Calculations on the reaction Rh(acac)(CO)2* → Rh(acac)(CO)* + CO* on Rh(100) (acac: acetylacetonate) with harmonic transition-state theory on r2SCAN+rVV10//rev-vdW-DF2 (remark: the same calculation in rev-vdW-DF2 missed its lab check on barriers) yield a log10 of the forward rate constant in s⁻¹ (200 °C) of 10.8, a log10 of the forward rate constant in s⁻¹ (300 °C) of 11.1, a log10 of the forward rate constant in s⁻¹ (400 °C) of 11.4, a log10 of the backward rate constant in s⁻¹ (300 °C, per site at unit coverages) of 10.0 and a log10 of the reaction probability per collision from the gas (300 °C) of 0.0.
Calculations on the reaction Ru(CH3)Cp(CO)2* → Ru(CH3)Cp(CO)* + CO* on Ru(0001) precovered with 7.5 NH per nm² (in-plane cell area 1.59 nm²) with harmonic transition-state theory on rev-vdW-DF2 (remark: this method missed its lab check on clean surfaces' barriers; the layer has a lower arrangement that the search missed; may be too fast, as any rise to the separated fragments isn't counted) yield a log10 of the forward rate constant in s⁻¹ (200 °C) of 10.4, a log10 of the forward rate constant in s⁻¹ (300 °C) of 10.8, a log10 of the forward rate constant in s⁻¹ (400 °C) of 11.1 and a log10 of the reaction probability per collision from the gas (300 °C, if the layer doesn't block it) of 0.0.
Calculations on the reaction Ir(MeCp)(chd)* → Ir(chd)* + (MeCp)* on Ir(211) precovered with 7.7 O per nm² (1.82 nm² cell, chd: 1,3-cyclohexadiene) with harmonic transition-state theory on optB88-vdW//rev-vdW-DF2 (remark: the same calculation in rev-vdW-DF2 missed its lab check on clean surfaces' barriers; an adsorbate's ring lies on the surface, and has nearly left its metal; an adsorbed state may be short-lived; may be too fast, as any rise to the separated fragments isn't counted) yield a log10 of the forward rate constant in s⁻¹ (200 °C) of 12.2, a log10 of the forward rate constant in s⁻¹ (300 °C) of 12.3 and a log10 of the forward rate constant in s⁻¹ (400 °C) of 12.3.